DFT results

adsorbed TaBr5 reacting with adsorbed Si to give adsorbed TaBr4 plus adsorbed SiBr on the Si-terminated (10-12) surface of TaSi2 precovered with 11.8 Si per nm², 1.53 nm² surface supercell / RPBE//rev-vdW-DF2 (remark: the surface itself rearranges) / barrier height from the separately adsorbed reactants 0.40 eV
the reaction TiCl4* + H* → TiCl3* + HCl* on Al-terminated Al3Ti(110) precovered with 17.1 H per nm², 1.4 nm² cell / rev-vdW-DF2 (remark: this method missed its lab check on clean surfaces' barriers; an adsorbed state may be short-lived; the barrier may be far too high, as the path may not begin at the reactant's lowest pose; the surface itself rearranges; the layer rearranges into a higher form than its reference, and a lower one may exist; the search may have missed a lower arrangement of the layer) / barrier height from the separately adsorbed reactants 2.35 eV
surface reaction CH3OH(ads) + Br(ads) → CH3O(ads) + HBr(ads) on Mo(321) bearing 6.3 preadsorbed Br per nm², 1.11 nm² surface supercell / rev-vdW-DF2 (remark: this method missed its lab check on clean surfaces' barriers) / barrier height from the separately adsorbed reactants 0.79 eV / Ea,rev (from separately adsorbed products) 0.11 eV
surface reaction BH3(ads) + Cl(ads) → BH2(ads) + HCl(ads) on Rh(211) bearing 5.6 preadsorbed Cl per nm², 1.07 nm² surface supercell / rev-vdW-DF2 (remark: this method missed its lab check on clean surfaces' barriers; the layer rearranges into a higher form than its reference, and a lower one may exist) / barrier height from the separately adsorbed reactants 0.74 eV / Ea,rev (from separately adsorbed products) 0.60 eV